Computed values

r²SCAN run on RbK₂Ho(PO₄)₂ [P3̄m1] finished: high-frequency dielectric constant = 2.63, lowest optical phonon frequency ω_opt(Γ) = 30 1/cm, wavenumber of the highest vibrational mode at the Brillouin zone center with TO–LO splitting = 1200 1/cm